HSE06@PBE gives Pb3S2Se in I4/mmm a computed direct band gap of 0.749 eV.
PBE predicts that Cd₂WMoO₈ in P2, no. 3 (-1.2% uniaxial strain along [001]) has a computed direct band gap of 2.562 eV.
HSE06@PBE predicts that cadmium gallium sulfide in Fd3̄m, no. 227 has a computed direct band gap of 2.566 eV. In the lab, CdGa2S4 (thiogallate, I-4) shows a smallest direct gap of 3.25 eV (300 K, forbidden transition, optical).
PBE gives InAl₂BN₄ in Pm, no. 6 a computed direct band gap of 1.988 eV.
r²SCAN0 gives LiCaGaAs2 in P3m1 (-1.2% biaxial strain in the (0001) plane) a computed direct band gap of 1.294 eV.
TASK gives Sn₂Ge₅Si₅ in P3m1, no. 156 (+2% uniaxial strain along [11-20]) (remark: doubtful: the gap is so narrow that the bands may be crossed or inverted) a computed direct band gap of 0.021 eV.
GW (G0W0 from PBE) predicts that Li2GeMoO6 in R-3 (at 8 GPa) has a computed direct band gap of 3.881 eV.
HSE06 predicts that CaHgGeSe₃ in P6̄, no. 174 has a computed direct band gap of 1.863 eV.